Computed values

Within optB88-vdW, ScAl2Te4 (R-3m) is found to have an E$_f$ of -0.69 eV atom⁻¹.
Within r²SCAN, Be$_2$Li$_6$O$_5$ (P$\bar{1}$) is found to have an E$_f$ of -2.28 eV atom⁻¹.
Within HSE06, Cu$_2$MgS$_4$Si (Pmn2$_1$) is found to have an E$_f$ of -0.86 eV atom⁻¹.
Within r2SCAN+rVV10, SnSiO2F4 (P-1) is found to have an E$_f$ of -2.75 eV atom⁻¹.
Cu29Se16 (P-1) was studied in r²SCAN, where its E$_f$ equals -0.14 eV atom⁻¹.
Within r²SCAN, Al$_2$C$_7$N$_3$Si$_8$ (P$\bar{4}$m2) is found to have an E$_f$ of -0.56 eV atom⁻¹.
Within r²SCAN, rhombohedral K$_2$O$_3$Sn$_2$ is found to have an E$_f$ of -1.59 eV atom⁻¹.
Al$_2$B$_2$O$_9$Sr$_3$ (P$\bar{3}$m1) was studied in r²SCAN, where its E$_f$ equals -3.01 eV atom⁻¹.
Within r2SCAN+rVV10, CuHfInS$_4$ (P4$_1$22) is found to have an E$_f$ of -1.12 eV atom⁻¹.
Cu5V12O30 (C2/m) was studied in r²SCAN, where its E$_f$ equals -2.23 eV atom⁻¹.
Within r²SCAN, Fe3O3(AsO4) (R3m) is found to have an E$_f$ of -1.54 eV atom⁻¹.
Within r²SCAN, Al2CTe (I-42d) is found to have an E$_f$ of -0.26 eV atom⁻¹.
Within r²SCAN, B$_2$Dy$_3$Ni$_{13}$ (P6/mmm) is found to have an E$_f$ of -0.43 eV atom⁻¹.
Within r2SCAN+D4, AuBiClTe$_3$ (P$\bar{3}$m1) is found to have an E$_f$ of -0.34 eV atom⁻¹.
MoO$_6$Tl$_2$ (Aea2) was studied in r²SCAN, where its E$_f$ equals -1.33 eV atom⁻¹.
Within r2SCANh, AlCO$_{21}$V$_5$Zn$_5$ (P1) (treated as non-magnetic) is found to have an E$_f$ of -2.20 eV atom⁻¹.